First-principles data

* In3GaSe4 in P3m1, +1.8% shear strain between [1-100] and [0001]: HSE06@PBE calculated band gap 0.95 eV
* delta′-niobium mononitride: r2SCAN density of states within about 0.2 eV of the Fermi level 0.180 states/eV per atom, mean Fermi velocity 4.548 10⁵ m/s